First-principles data

Q: What does PET-OMat-S (machine-learned potential) give for the (010) surface of Na6ZnSn2 (C2/m) (11.0 Å film)?
A: The surface energy is 0.32 J/m2.

Task: estimate the RPBE result for the (11-20) face of ScCuTe2 (P3m1, No. 156) (4.2 Å film) (remark: doubtful: it includes the strain energy of another functional's geometry).
Answer: surface energy 0.17 J/m2

Task: estimate the DFT-LDA result for the (11-20) face of CdZnSSe (P3m1, No. 156) (4.0 Å film) (remark: doubtful: it includes the strain energy of another functional's geometry).
Answer: surface energy 0.44 J/m2

Q: What does PET-OMAD-S (machine-learned potential) give for the (11-20) face of Ti2AlC MAX phase (P63/mmc, No. 194) (6.1 Å film)?
A: The surface energy is 2.53 J/m2.

Task: estimate the r2SCAN meta-GGA result for the (110) face of face-centered cubic titanium (17.2 Å film).
Answer: surface energy 2.02 J/m2
In experiments on Ti (phase not stated), the mean surface energy is 1.69 J/m² (at melting point).

Q: What does DFT-LDA give for the (100) face of SrLaCuO4 (I4mm, No. 107) (3.8 Å film)?
A: The surface energy is 1.12 J/m2.

Q: What does PET-OMat-S (machine-learned potential) give for the (010) face of Ga2AlN3 (Immm, No. 71) (6.2 Å film)?
A: The surface energy is 0.92 J/m2.

Task: estimate the PET-MAD-S 1.6 (machine-learned potential) result for the (11-20) face of BaPtSb (P-6m2, No. 187) (9.2 Å film).
Answer: surface energy 0.77 J/m2

Task: estimate the PBEsol+D3(BJ) result for the (001) face of rutile-type magnesium hydride (13.5 Å film) (remark: doubtful: it includes the strain energy of another functional's geometry).
Answer: surface energy 1.02 J/m2

Task: estimate the RPBE result for the (100) face of C49 titanium disilicide (Cmcm, No. 63) (8.9 Å film) (remark: doubtful: it includes the strain energy of another functional's geometry).
Answer: surface energy 1.82 J/m2

Task: estimate the r2SCAN meta-GGA result for the (11-20) face of Cd5STe4 (R3m, No. 160) (4.6 Å film) (remark: doubtful: it includes the strain energy of another functional's geometry).
Answer: surface energy 0.22 J/m2

Task: estimate the WC result for the (110) face of zinc-blende cadmium selenide (13.2 Å film) (remark: doubtful: it includes the strain energy of another functional's geometry).
Answer: surface energy 0.39 J/m2

Q: What does DFT (PBEsol) give for the (10-10) surface of Ti2CN (R-3m) (5.2 Å film) (remark: doubtful: it includes the strain energy of another functional's geometry)?
A: The surface energy is 3.83 J/m2.

Q: What does DFT-LDA give for the (010) face of Ga4AlAs5 (Cm, No. 8) (6.0 Å film)?
A: The surface energy is 0.86 J/m2.

Q: What does DFT (PBEsol) give for the (11-20) face of PdNiSi4 (R-3m, No. 166) (3.9 Å film)?
A: The surface energy is 1.23 J/m2.

Task: estimate the DFT (PBEsol) result for the (11-20) face of HfTaNb2N4 (P3m1, No. 156) (7.5 Å film) (remark: doubtful: it includes the strain energy of another functional's geometry).
Answer: surface energy 2.97 J/m2

Task: estimate the EAM (force field) result for the (001) surface of AgAl5 (P2/m) (13.9 Å film).
Answer: surface energy 0.98 J/m2

Q: What does r2SCAN meta-GGA give for the (11-20) face of ScZnInO4 (R3m, No. 160) (5.1 Å film) (remark: doubtful: it includes the strain energy of another functional's geometry)?
A: The surface energy is 1.29 J/m2.

Q: What does EAM (force field) give for the (001) face of MoNi (P4/nmm, No. 129) (10.9 Å film)?
A: The surface energy is 2.73 J/m2.

Q: What does DFT (PBE) give for the (10-10) surface of Pb3STe2 (P-3m1) (3.9 Å film)?
A: The surface energy is 0.43 J/m2.

Task: estimate the DFT (PBEsol) result for the (100) face of BaNiS2 (P4/nmm, No. 129) (6.6 Å film) (remark: doubtful: it includes the strain energy of another functional's geometry).
Answer: surface energy 0.77 J/m2

Q: What does DFT-LDA give for the (10-10) surface of MnPdTe2 (P-3m1) (10.7 Å film) (remark: doubtful: it includes the strain energy of another functional's geometry)?
A: The surface energy is 0.74 J/m2.

Q: What does WC give for the (0001) face of Mo3TlSe3 (P63/m, No. 176) (4.5 Å film) (remark: doubtful: it includes the strain energy of another functional's geometry)?
A: The surface energy is 1.09 J/m2.

Q: What does DFT-LDA give for the (110) face of chalcopyrite zinc germanium arsenide (I-42d, No. 122) (7.9 Å film)?
A: The surface energy is 0.81 J/m2.